DFT results

tetragonal Cu4CdZnO8 (I-4); DFT-r2SCAN; shear modulus: 57 GPa; Young's modulus: 152 GPa